First-principles data

r2SCAN+U gives CoWBO₆ in No. 33 a heat of formation of -1.9 eV atom⁻¹.
r2SCAN+rVV10 predicts that SrB₂O₃(OH)₂ in No. 13 has a heat of formation of -2.4 eV atom⁻¹.